Computed values

crystal	space group	system	theory	remark	specific surface energy [J m⁻²]
zirconium manganese ruthenium oxide Zr8MnRu3O2	No. 166	(01-12)-oriented surface	DFT-r2SCAN	-	2.00
strontium iron ruthenium oxide Sr2FeRuO6	No. 1	(1-10)-oriented surface	DFT-r2SCAN	may be polar	1.26